Calculated properties

| formula | system | functional | remark | result |
|---|---|---|---|---|
| bare Ru(0001) | reaction [C4H8O3P]H* + RuO4 → [C4H8O3P]ORuO2(OH)* at a full inhibitor layer of butylphosphonic acid (bound by BuPO3H2 → PC4H10O3* + ½ H2; 5.7 per nm²), 1.57 nm² cell, gas at 10 Pa | transition-state theory on optB88-vdW//r2SCAN+rVV10 | not checked against measurements; each molecule is taken to wait as the bound ion; the reference layer relaxed to a lower form; with estimated vibrations | base-10 logarithm of the reverse rate coefficient in s⁻¹ at 250 °C -3.5; log10 of the reaction probability at 250 °C -7.0 |
| clean Cu(111) | reaction HfCp(NMe2)3 → C11H22HfN3* + H* (by C-H scission; HfCp(NMe2)3 = (cyclopentadienyl)tris(dimethylamido)hafnium) at a full inhibitor layer of butylamine (bound by BuNH2 → C4H10N* + ½ H2; 6.1 per nm²), less one molecule per cell,, cell footprint 1.48 nm², gas pressure set to 10 Pa | transition-state theory on optB88-vdW//r2SCAN+rVV10 | not checked against measurements; a higher saddle may lie on the way; a product has no bond to the surface, and might desorb; a surface atom is drawn up, over an unknown barrier; an unconfirmed saddle; with estimated vibrations | base-10 logarithm of the reverse rate coefficient in s⁻¹ at 250 °C 9.6 |